Ga₂S₂Te (Cc, No. 9) (under uniaxial strain of -1.5% in the [100] direction) was studied in PBEsol (remark: without LO-TO splitting), where its top zone-centre optical mode equals 378 cm^-1.
CuAgCoBr₄ (I4̄, No. 82) (under uniaxial strain of +1.5% in the [110] direction) was studied in PBEsol (remark: without LO-TO splitting), where its top zone-centre optical mode equals 241 cm^-1.
Within MACE-MPA-0 (machine-learned potential), FeCo2AlC (P4/mmm) (+1% biaxial strain in the (100) plane) (remark: without LO-TO splitting) is found to have a top zone-centre optical mode of 577 cm^-1.
SrCa₂NAs (P4/mmm, No. 123) (using the SrCa₂NSb cell parameters) was studied in r2SCAN (remark: without LO-TO splitting), where its top zone-centre optical mode equals 329 cm^-1.
LaAu₄ (I4/mmm, No. 139) was studied in r2SCAN (remark: without LO-TO splitting), where its top zone-centre optical mode equals 167 cm^-1.
Within PET-OMat-S (machine-learned potential), Ta₂WMoC₄ (Amm2, No. 38) (remark: without LO-TO splitting) is found to have a top zone-centre optical mode of 659 cm^-1.
Within optPBE-vdW, Nb₃As (Pm3̄n, No. 223) (remark: without LO-TO splitting) is found to have a top zone-centre optical mode of 258 cm^-1.
RbCdAsF₆ (P312, No. 149) was studied in PBEsol (remark: without LO-TO splitting), where its top zone-centre optical mode equals 437 cm^-1.
Ru5Ni (P-6m2) (at 10 GPa) was studied in PBEsol (remark: without LO-TO splitting), where its top zone-centre optical mode equals 297 cm^-1.
Within PBEsol, MgIrGa (I4mm, No. 107) (remark: without LO-TO splitting) is found to have a top zone-centre optical mode of 322 cm^-1.
Within r2SCAN, Sr2PtH4 (I4/mmm) (remark: without LO-TO splitting) is found to have a top zone-centre optical mode of 2063 cm^-1.
Within AM05, Zr₂TiAu (P4/mmm, No. 123) (remark: without LO-TO splitting) is found to have a top zone-centre optical mode of 246 cm^-1.